Calculated properties

Calculations on B substituting for Al at an intrinsic stacking fault (ISF) on (111) in aluminum phosphide (AlP) (F-43m) (charge state 0) with r²SCAN (VASP) (remark: not checked against measurements; no larger than its uncertainty) yield a change in the fault energy per 1% of sites (of the Al sites, estimated for a dilute random solution) of 0.2 mJ/m². Calculations on Pb replacing Ru at the coherent twin interface with (111) twin plane in Ru (Fm-3m) with r2SCAN (remark: this method missed its lab check; the reference site may not be converged) yield a Δγ per 1% of sites (dilute random solution estimate) of 25.6 mJ/m². Calculations on Ca solute atom at an Re lattice site near the I2 SF on (0001) of Re (P63/mmc) with r2SCAN (remark: this method missed its lab check) yield a Δγ per 1% of sites (dilute random solution estimate) of -67.5 mJ/m². With r²SCAN (VASP), we obtain for Au substituting for Ag at an intrinsic stacking fault (ISF) on (111) in Ag (Fm-3m) (remark: this method missed its lab check; no larger than its uncertainty) a Δγ per 1% of sites (dilute random solution estimate) of 0.3 mJ/m². Calculations on Zn substituting for Al at an intrinsic stacking fault (ISF) on (111) in Al (Fm-3m) with r²SCAN (VASP) (remark: this method missed its lab check) yield a Δγ per 1% of sites (dilute random solution estimate) of 1.2 mJ/m². Calculations on Te solute atom at an Zr lattice site near the I2 SF on (0001) of Zr (P63/mmc) with r2SCAN (remark: this method missed its lab check) yield a Δγ per 1% of sites (dilute random solution estimate) of -28.9 mJ/m². With r2SCAN, we obtain for Pt replacing Cu at the coherent twin interface with (111) twin plane in Cu (Fm-3m) (remark: this method missed its lab check) a Δγ per 1% of sites (dilute random solution estimate) of 0.2 mJ/m². Calculations on P substituting for Ir at an intrinsic stacking fault (ISF) on (111) in Ir (Fm-3m) with r2SCAN (remark: this method missed its lab check; a lower structure may be missing) yield a Δγ per 1% of sites (dilute random solution estimate) of -24.3 mJ/m². Calculations on Au on Pt's site at the intrinsic stacking fault on (111) in Pt (Fm-3m) with r2SCAN (remark: this method missed its lab check) yield a Δγ per 1% of sites (dilute random solution estimate) of -3.0 mJ/m². With r²SCAN (VASP), we obtain for Pd on Au's site at the intrinsic stacking fault on (111) in Au (Fm-3m) (remark: this method missed its lab check) a Δγ per 1% of sites (dilute random solution estimate) of 3.0 mJ/m². Calculations on Mo on Ti's site at the I2 stacking fault on (0001) in Ti (P63/mmc) with r2SCAN (remark: this method missed its lab check; a lower structure may be missing) yield a Δγ per 1% of sites (dilute random solution estimate) of -16.9 mJ/m². With r²SCAN (VASP), we obtain for As on P's site at the coherent twin boundary on (111) in BP (F-43m) (a rotation twin, charge 0) (remark: not checked against measurements; no larger than its uncertainty) a change in the fault energy per 1% of sites (of the P sites, estimated for a dilute random solution) of -0.1 mJ/m².